* glassy Mo0.51W0.49: DFT (r2SCAN) (remark: a learned potential made the glass) density 14.179 g/cm³, mean coordination 12.884, mean bond length 2.890 Å, formation energy 0.374 eV/atom
* amorphous Sn76Ga16Hf8 oxide: DFT (r2SCAN) (remark: a learned potential made the glass) static dielectric constant 15.753